## a-In-Ga-O (cation ratio In:Ga = 2:1), In atom (bonded to 6 O; 3.90 Å from the defect) at an O vacancy (charge +2; the missing O was bonded to 3 Ga; nearest metals Ga at 2.2 Å, Ga at 2.5 Å, Ga at 2.6 Å, Ga at 2.8 Å and Ga at 3.1 Å)
r²SCAN results
remark: not checked against measurements; a learned potential made the glass; the structure isn't a minimum in HSE06; without the cell's charged background, about 0.2 eV higher per unit of positive charge; with the core hole its sign may differ
In 1s binding energy shift without final-state effects, relative to the In average in the defect-free film: 0.28 eV
defect-induced initial-state shift in the In 1s binding energy of the same atom: 0.30 eV

## amorphous In-Ga oxide (In:Ga = 3:1), In atom (bonded to 5 O; 3.28 Å from the defect) at an O vacancy holding one H (charge +1; as H on metal; the missing O was bonded to 4 In; nearest metals In at 2.0 Å, In at 2.2 Å, In at 2.4 Å, In at 2.6 Å and In at 3.3 Å)
r²SCAN results
remark: not checked against measurements; a learned potential made the glass; without the cell's charged background, about 0.2 eV higher per unit of positive charge; with the core hole its sign may differ
In 1s binding energy shift without final-state effects, relative to the In average in the defect-free film: 0.34 eV
defect-induced initial-state shift in the In 1s binding energy of the same atom: 0.16 eV

## amorphous In-Ga oxide (In:Ga = 1:2), In atom (bonded to 5 O; 3.84 Å from the defect) at an O vacancy (charge +2; the missing O was bonded to 1 In and 2 Ga; nearest metals In at 2.1 Å, Ga at 2.2 Å, Ga at 2.4 Å, Ga at 3.0 Å and Ga at 3.7 Å)
r²SCAN results
remark: not checked against measurements; a learned potential made the glass; includes a lasting rearrangement of the glass; without the cell's charged background, about 0.2 eV higher per unit of positive charge; with the core hole its sign may differ
In 1s binding energy shift without final-state effects, relative to the In average in the defect-free film: 0.44 eV
defect-induced initial-state shift in the In 1s binding energy of the same atom: 0.31 eV

## a-In-Zn-O (cation ratio In:Zn = 1:1), In atom (bonded to 6 O; 3.71 Å from the defect) at interstitial H (charge -1; as H on metal; nearest metals Zn at 1.7 Å, In at 1.9 Å, Zn at 2.9 Å, Zn at 3.3 Å and Zn at 3.4 Å)
r²SCAN results
remark: not checked against measurements; a learned potential made the glass; usually not the lowest form at this charge; includes a lasting rearrangement of the glass; without the cell's charged background, about 0.2 eV higher per unit of positive charge; with the core hole its sign may differ
In 1s binding energy shift without final-state effects, relative to the In average in the defect-free film: -0.01 eV
defect-induced initial-state shift in the In 1s binding energy of the same atom: 0.19 eV

## a-In-Zn-O (cation ratio In:Zn = 2:1), In atom (bonded to 5 O; 3.95 Å from the defect) at interstitial H (charge +1; as a hydroxyl; nearest metals Zn at 2.5 Å, In at 2.6 Å, In at 2.7 Å, In at 3.1 Å and Zn at 3.1 Å)
r²SCAN results
remark: not checked against measurements; a learned potential made the glass; includes a lasting rearrangement of the glass; without the cell's charged background, about 0.2 eV higher per unit of positive charge; with the core hole its sign may differ
In 1s binding energy shift without final-state effects, relative to the In average in the defect-free film: 0.23 eV
defect-induced initial-state shift in the In 1s binding energy of the same atom: 0.33 eV

## a-InGaZnO₄ cooled at a rate of 270 × 10¹² K/s, In atom (bonded to 6 O; 3.64 Å from the defect) at an O vacancy with one H 4.0 Å away (charge +1; as H on metal; the missing O was bonded to 1 In and 2 Zn; the metals nearest to the vacant site are Zn at 1.8 Å, In at 2.2 Å, Zn at 2.3 Å, In at 2.8 Å and Ga at 3.1 Å)
r²SCAN results
remark: not checked against measurements; a learned potential made the glass; includes a lasting rearrangement of the glass; without the cell's charged background, about 0.2 eV higher per unit of positive charge; with the core hole its sign may differ
In 1s binding energy shift without final-state effects, relative to the In average in the defect-free film: 0.47 eV
defect-induced initial-state shift in the In 1s binding energy of the same atom: 0.26 eV